Calculated properties

the Cs1 O2 Rb1 (100) surface [Imm2, orthorhombic] (8.4 Å film) was studied in HSE06@PBE, where its valence band maximum below the vacuum level equals 3.17 eV. Within DFT-PBEsol, a slab model of the (112̄0) surface of Al2 Ga1 Sb3 (about 9 Å thick ({110} on the underlying cubic axes), with Bi for the outermost Sb) is found to have an electron affinity (EA) of 3.88 eV. ZrHf2SiO8 [Pmmm] was studied in DFT-r2SCAN, where its mean atomic volume equals 11.5 A^3/atom. Within DFT-PBEsol, Pt3 Rb2 S4 [Fmmm, orthorhombic] is found to have a theoretical band gap of 1.33 eV. the Al1 Ga1 In2 Sb4 (010) surface [Cm, monoclinic] (6.8 Å film) was studied in DFT-PBE, where its mean nearest-neighbour distance equals 2.740 angstrom, its z_max − z_min of the slab's atomic positions equals 5.205 angstrom and its shortest interatomic distance equals 2.673 angstrom. Within DFT-PBEsol, the (010) surface of SnGe2Te3 [Cm] (4.2 Å film) is found to have an electron affinity (EA) of 3.99 eV. Within DFT-PBE, a neutral missing N atom (v_N) in Li2 N2 Zr1 [P3̄m1, trigonal] (45-atom cell, from the pure elements) is found to have a formation energy of 3.81 eV. TiVO4 [Cmmm] was studied in DFT-PBE, where its E_f equals -2.67 eV per atom. Neutral antisite Se on the S sublattice (Se_S) (site 3 of 3) in Pb3 S2 Se1 [P1̄, triclinic] (36-atom cell, from the pure elements) was studied in DFT-PBEsol, where its formation energy equals 0.06 eV. Within DFT-r2SCAN, a neutral Cu interstitial in cubic BaCl2 [Fm-3m] (24-atom cell) is found to have a total spin moment m_s of the cell of 1 Bohr magnetons and a highest spin moment of any atom of 0.263 Bohr magnetons. the Mn1 Sb2 Si1 (112̄0) surface [P3m1, trigonal] (6.0 Å film) was studied in DFT-PBEsol, where its surface energy per unit area equals 0.41 J m-2. Within DFT-PBE, Y on the Zr site (Y_Zr) in Hf1 O4 Zr1 [P4̄m2, tetragonal] (12.5% Y) is found to have a theoretical widest DOS gap near the Fermi level E_F of 4.306 eV and a theoretical occupied-unoccupied gap of 0.000 eV. the Al2 As1 P1 (112̄0) surface [P3m1, trigonal] (7.9 Å film) was studied in PBE+D3(BJ), where its electron affinity (EA) equals 3.83 eV. NaLiGa2Te4 [I-4] was studied in DFT-PBEsol (remark: doubtful: the cell and its end members may not have kept one structure), where its ΔE_mix vs. I4̄2d LiGaTe₂ and I4̄2d NaGaTe₂ equals 16.56 meV per atom. Within DFT-PBEsol, the (11-20) surface of SnGeSeTe [R3m] (4.2 Å film) is found to have a mean nearest-neighbour distance of 2.658 angstrom, a z_max − z_min of the slab's atomic positions of 2.124 angstrom and a shortest interatomic distance of 2.554 angstrom. Ge1 La1 O8 Si1 Ta1 [I4̄m2, tetragonal] was studied in r2SCAN+D3(BJ)-ATM, where its electron effective mass equals 2.41 m₀. N2 Si1 Zn1 [P3m1, trigonal] was studied in RPBE (remark: doubtful: it includes the strain energy of another functional's geometry), where its E_f equals -0.44 eV per atom. A 2D sheet of Mo1 Se3 Te1 W1 was studied in DFT-PBE (remark: doubtful), where its valence band maximum below the vacuum level equals 5.26 eV. Within DFT-PBEsol, La1 O6 Sc2 Y1 [R3, rhombohedral] is found to have an electron effective mass of 1.57 m₀. Within DFT-PBEsol, Ag1 Cu1 Sn1 [I4/mmm, tetragonal] is found to have an elastic tensor component C33 of 164.1 GPa, an elastic tensor component C44 of 9.85 GPa, a ν_H of 0.398, an aggregate compressional wave velocity V_P of 3.580 km/s, a polycrystalline transverse sound velocity of 1.475 km/s and a θ_D from the mean sound velocity of 190.2 K. Within DFT-PBEsol, Al1 As6 Ga3 In2 [Pm, monoclinic] is found to have a length of lattice vector a of 7.128 angstrom, a b lattice parameter of 4.115 angstrom and a lattice constant c of 10.06 angstrom. Within LAK, the Al4 Ge1 O8 (001) surface [C2/m, monoclinic] (7.6 Å film) is found to have a valence band maximum below the vacuum level of 6.90 eV. Within DFT-PBEsol, the In1 N2 Sc1 (101̄0) surface [R3̄m, rhombohedral] (5.6 Å film) is found to have a mean nearest-neighbour distance of 2.082 angstrom, a z_max − z_min of the slab's atomic positions of 4.393 angstrom and a shortest interatomic distance of 1.991 angstrom. C substituting for N in Mg2SnSiN4 [I-4] (1 in 16) was studied in MACE-MPA-0 (machine-learned potential), where its energy of substitution equals 2.87 eV.